{"compound": "amorphous InGaZnO4 cooled from the melt at 270 K/ps", "system": "O atom (bonded to 2 Ga and 1 Zn; 3.99 Å from the defect) at interstitial H (charge +1; as a hydroxyl; nearest metals Zn at 2.4 Å, Zn at 2.5 Å, Ga at 2.6 Å, In at 2.8 Å and Zn at 2.8 Å)", "method": "r2SCAN", "remark": "such values missed their lab check; a learned potential made the glass; includes a lasting rearrangement of the glass", "¹⁷O quadrupole coupling C_Q (eQV_zz/h) [MHz]": 5.30, "electric field gradient asymmetry parameter": 0.56}
{"compound": "a-SiO2 in the dried state (surface concentration of free OH: 1.4/nm²) with Si sites that are strained and exposed", "system": "inhibitor layer of aniline (bound by aniline → C6H6N* + H*, opening a bond of the surface), 1.45 nm² slab cell, inhibitor loading 0.7 molecules/nm²", "method": "r2SCAN+rVV10", "remark": "one patch of a glass that a learned potential made; sensitive to the site; the slab has a lower form", "surface coverage θ from the molecules' van der Waals radii": 0.24, "diameter of the widest gap between adsorbed molecules [angstrom]": 8.0, "mean height of the topmost atoms of the molecules above the surface [angstrom]": 3.1}